TaRh7 [Fm-3m]; DFT-PBEsol; Hill-averaged Poisson ratio 0.263; vL (polycrystal) 6.158 km/s; polycrystalline shear wave velocity 3.493 km/s; θD from the mean sound velocity 481.0 K
trigonal In6P3BiSb2 [P3m1, no. 156]; DFT-PBEsol; formation enthalpy -0.1 eV atom⁻¹